Simulation summary

formula; symmetry; theory; result
barium aluminum germanide (Ba2AlGe2); Ibam; r2SCAN; "weighted surface energy γ̄ (Wulff shape) 0.46 J m⁻²; area fraction of the dominant facet family in the Wulff shape 35 %; ECS flatness 1.32; elongation of the equilibrium morphology 1.09; particle sphericity from the Wulff construction 0.89; ΔEf (5 nm particle) -0.471 eV/atom"
vanadium iridium germanide (V6IrGe); Pm-3; r2SCAN; enthalpy of formation -0.45 eV/atom